CrLiO2 (No. 12) / GGA-PBEsol (remark: doubtful) / average electron effective mass: 1.58 m_0
TlSbO3 (R-3) / r²SCAN / average electron effective mass: 0.74 m_0
BaO6PbSn2 (No. 123) / GGA-PBEsol / average electron effective mass: 0.22 m_0
ZnCdGeSiO6 (R3) / GGA-PBEsol / average electron effective mass: 0.25 m_0
ordered Sn0.2Si0.1Ge0.7C (No. 5), +0.75% shear strain between [100] and [001] / GFN1-xTB (tight binding) / average electron effective mass: 0.52 m_0
Al2B2O7Sr (No. 155) / GGA-PBEsol / average electron effective mass: 0.54 m_0
ordered Sc0.75In0.25N (No. 65), -2% uniaxial strain along [001] / GGA-PBE / average electron effective mass: 0.29 m_0
BiS3Sb (No. 8) / PBE+D3(BJ) / average electron effective mass: 0.21 m_0
ordered Y3Sc0.5In0.5N4 (No. 12) / GGA-PBEsol / average electron effective mass: 0.26 m_0
ordered Ba0.5Ca0.5TiO3 (No. 123), +2% uniaxial strain along [001], other dimensions held / PW91 / average electron effective mass: 0.57 m_0
ordered In0.5Al1.5O3 (No. 6) / GGA-PBE / average electron effective mass: 0.54 m_0
O5SbTa (No. 12) / GGA-PBE / average electron effective mass: 0.43 m_0
ZrSi2O6 (C222), at 1.5 GPa / r²SCAN / average electron effective mass: 0.58 m_0
ordered W0.5Mo0.5O3 (No. 4), -0.75% uniaxial strain along [010] / GGA-PBEsol (remark: doubtful) / average electron effective mass: 0.56 m_0
corundum-type In2O3 (R-3c), +3% biaxial strain in the (0001) plane, other dimensions held / GGA-PBEsol / average electron effective mass: 0.12 m_0 [expt.: unstrained In2O3 (Ia-3): electron mass = 0.3 m_e (density-of-states)]
glaserite-type K1.5Na0.5CrO4 / LAK / average electron effective mass: 5.16 m_0
ilmenite-type ZnSnO3 (R-3), +3% biaxial strain in the (0001) plane, other dimensions held / DFT-LDA / average electron effective mass: 0.15 m_0
O6Sr2TaY (No. 38) / GGA-PBEsol (remark: doubtful) / average electron effective mass: 3.29 m_0
ordered MoS1.5Se0.5 (No. 11), +1.5% uniaxial strain along [010] / GFN1-xTB (tight binding) (remark: doubtful: it relaxed to a cell whose proportions differ from the given one's by over 8%) / average electron effective mass: 0.83 m_0
Pb2ZrTiO6 (R3m), -0.5% biaxial strain in the (0001) plane / GGA-PBE / average electron effective mass: 1.41 m_0
alpha-O3Rh2, +1.5% biaxial strain in the (10-10) plane / GGA-PBEsol / average electron effective mass: 2.56 m_0
AlInS3 (No. 167) / optB86b-vdW / average electron effective mass: 0.13 m_0
Mg4AlNbO8 (I-4) / r²SCAN / average electron effective mass: 5.14 m_0
Cl4CsSc (No. 137), -2% biaxial strain in the (001) plane / rev-vdW-DF2 (remark: doubtful) / average electron effective mass: 2.30 m_0
As2O6Sr (No. 162) / r²SCAN / average electron effective mass: 0.46 m_0
ZrPI (P3m1) / vdW-DF2 / average electron effective mass: 1.45 m_0
Ca4GeN4 (No. 14), +3% biaxial strain in the (010) plane / r2SCAN+D3(BJ)-ATM / average electron effective mass: 0.35 m_0
ordered W0.5Mo0.5S0.75Se1.25 (No. 156) / PBE+D3(BJ) / average electron effective mass: 0.55 m_0
Sc2CH2 (No. 119) / GGA-PBEsol / average electron effective mass: 2.04 m_0
Ag2GeO4Pb (No. 40) / mBJ / average electron effective mass: 0.92 m_0
Ag2TaNbO6 (R3) / GGA-PBEsol / average electron effective mass: 0.60 m_0
InN5Sc3Y (No. 160) / GGA-PBE / average electron effective mass: 0.36 m_0